{"compound": "GaSiO₃", "space_group": "No. 162", "system": "holes", "method": "HSE06 + spin-orbit coupling", "absolute Seebeck coefficient S(T = 600 K) at doping level N = 1e+18 cm⁻³ [uV/K]": 573, "absolute Seebeck coefficient S(T = 600 K) at doping level N = 1e+19 cm⁻³ [uV/K]": 376, "absolute Seebeck coefficient S(T = 600 K) at doping level N = 1e+20 cm⁻³ [uV/K]": 194, "absolute Seebeck coefficient S(T = 600 K) at doping level N = 1e+21 cm⁻³ [uV/K]": 98}